{"compound": "amorphous InGaO_x (In/Ga = 2/1)", "system": "Ga atom (bonded to 5 O; 2.99 Å from the defect) at interstitial H (charge +1; as a hydroxyl; nearest metals In at 2.6 Å, In at 2.6 Å, In at 2.8 Å, Ga at 2.8 Å and Ga at 3.0 Å)", "method": "LAK on r2SCAN geometries", "remark": "such values missed their lab check; a learned potential made the glass", "C_Q (e²qQ/h) of ⁷¹Ga [MHz]": 19.7}
{"compound": "amorphous Ga-Zn oxide (Ga:Zn = 5:1)", "system": "Ga atom (bonded to 4 O; to 5 O without the defect; 2.43 Å from the defect) at an O vacancy (charge 0; the missing O was bonded to 2 Ga and 1 Zn; nearest metals Ga at 1.3 Å, Zn at 1.8 Å, Ga at 2.4 Å, Ga at 2.9 Å and Zn at 3.5 Å)", "method": "r2SCAN", "remark": "such values missed their lab check; a learned potential made the glass; the sign means little, as η is near 1", "C_Q (e²qQ/h) of ⁷¹Ga [MHz]": -16.4, "asymmetry ηQ of the quadrupole coupling tensor": 0.93}
{"compound": "amorphous InGaO_x (In/Ga = 1/1)", "system": "Ga atom (with a share of the trapped electrons; neighbours O at 1.90, 1.93 and 1.93 Å; nearest metal Ga at 2.66 Å; 1.64 Å from the defect) at an O vacancy (charge 0; the missing O was bonded to 3 Ga; nearest metals Ga at 1.5 Å, Ga at 1.6 Å, Ga at 2.4 Å, In at 3.4 Å and Ga at 3.4 Å)", "method": "LAK on r2SCAN geometries", "remark": "such values missed their lab check; a learned potential made the glass", "C_Q (e²qQ/h) of ⁷¹Ga [MHz]": -17.8, "asymmetry ηQ of the quadrupole coupling tensor": 0.51}
{"compound": "amorphous Ga₂O₃", "system": "Ga atom (bonded to 4 O; 3.20 Å from the defect) at an O vacancy holding one H (charge -1; as H on metal; the missing O was bonded to 3 Ga; nearest metals Ga at 1.4 Å, Ga at 1.7 Å, Ga at 2.1 Å, Ga at 3.1 Å and Ga at 3.5 Å)", "method": "HSE06 on r2SCAN geometries", "remark": "such values missed their lab check; a learned potential made the glass; metals trap two of the electrons", "C_Q (e²qQ/h) of ⁷¹Ga [MHz]": -19.9}
{"compound": "amorphous In-Ga-Zn-O (In:Ga:Zn = 3:2:1)", "system": "Ga atom (bonded to 4 O; 3.23 Å from the defect) at an O vacancy holding one H (charge +1; as H on metal; the missing O was bonded to 1 In, 1 Ga and 1 Zn; nearest metals Ga at 1.7 Å, In at 2.0 Å, Zn at 3.2 Å, Ga at 3.2 Å and In at 3.7 Å)", "method": "HSE06 on r2SCAN geometries", "remark": "such values missed their lab check; a learned potential made the glass; includes a lasting rearrangement of the glass", "C_Q (e²qQ/h) of ⁷¹Ga [MHz]": 17.3}
{"compound": "amorphous GaZnO_x (Ga/Zn = 1/1)", "system": "Ga atom (bonded to 4 O; 3.97 Å from the defect) at interstitial H (charge -1; as H on metal; nearest metals Zn at 1.6 Å, Zn at 1.8 Å, Ga at 2.8 Å, Zn at 2.9 Å and Zn at 2.9 Å)", "method": "r2SCAN", "remark": "such values missed their lab check; a learned potential made the glass; usually not the lowest form at this charge; the sign means little, as η is near 1", "C_Q (e²qQ/h) of ⁷¹Ga [MHz]": -21.5, "asymmetry ηQ of the quadrupole coupling tensor": 0.90}
{"compound": "amorphous GaZnO_x (Ga/Zn = 2/1)", "system": "Ga atom (bonded to 4 O; 3.83 Å from the defect) at interstitial H (charge -1; as H on metal; nearest metals Ga at 1.5 Å, Ga at 2.5 Å, Ga at 2.8 Å, Ga at 3.0 Å and Ga at 3.1 Å)", "method": "r2SCAN", "remark": "such values missed their lab check; a learned potential made the glass; usually not the lowest form at this charge", "C_Q (e²qQ/h) of ⁷¹Ga [MHz]": 15.5, "asymmetry ηQ of the quadrupole coupling tensor": 0.80}
{"compound": "amorphous In-Ga-Zn-O (In:Ga:Zn = 1:4:1)", "system": "Ga atom (bonded to 5 O; 3.64 Å from the defect) (the higher in coupling of 2 such) at interstitial H (charge +1; as a hydroxyl; nearest metals Ga at 2.4 Å, Ga at 2.4 Å, Ga at 2.8 Å, Zn at 2.9 Å and Ga at 3.0 Å)", "method": "r2SCAN", "remark": "such values missed their lab check; a learned potential made the glass", "C_Q (e²qQ/h) of ⁷¹Ga [MHz]": -7.6, "asymmetry ηQ of the quadrupole coupling tensor": 0.19}
{"compound": "amorphous In-Ga-Zn-O (In:Ga:Zn = 2:3:1)", "system": "Ga atom (bonded to 4 O; 2.78 Å from the defect) at an O vacancy holding one H (charge +1; as H on metal; the missing O was bonded to 1 In and 2 Ga; nearest metals Ga at 1.6 Å, In at 2.5 Å, Ga at 2.8 Å, Ga at 2.8 Å and In at 3.2 Å)", "method": "LAK on r2SCAN geometries", "remark": "such values missed their lab check; a learned potential made the glass; includes a lasting rearrangement of the glass", "C_Q (e²qQ/h) of ⁷¹Ga [MHz]": 17.7}
{"compound": "amorphous InGaO_x (In/Ga = 1/2)", "system": "Ga atom (bonded to 4 O; 2.00 Å from the defect) at an O vacancy holding one H (charge -1; as H on metal; the missing O was bonded to 3 Ga; nearest metals Ga at 2.0 Å, Ga at 2.0 Å, Ga at 2.6 Å, In at 3.2 Å and Ga at 3.3 Å)", "method": "HSE06 on r2SCAN geometries", "remark": "such values missed their lab check; a learned potential made the glass; metals trap two of the electrons, and in HSE06 such forms are almost never as stable as charge +1", "C_Q (e²qQ/h) of ⁷¹Ga [MHz]": 33.6}
{"compound": "amorphous InGaO_x (In/Ga = 1/5)", "system": "Ga atom (bonded to 4 O; 3.68 Å from the defect) at an O vacancy holding one H (charge +1; as H on metal; the missing O was bonded to 1 In and 2 Ga; nearest metals Ga at 1.9 Å, Ga at 2.1 Å, In at 2.2 Å, Ga at 3.6 Å and Ga at 3.6 Å)", "method": "HSE06 on r2SCAN geometries", "remark": "such values missed their lab check; a learned potential made the glass", "C_Q (e²qQ/h) of ⁷¹Ga [MHz]": 13.1}